First-principles data

| crystal | system | method | remark | average segregation energy per solute atom relative to the most stable site in bulk CoSi2 (negative if bound) [eV] |
|---|---|---|---|---|
| C at the asymmetric 61.9° grain boundary (1 -5 5)/(-7 -1 1) (Σ17) in fluorite CoSi2 | lowest-energy decoration found, 3.96 solute atoms per nm² | PBEsol | not checked against measurements; a lower structure may exist | -1.00 |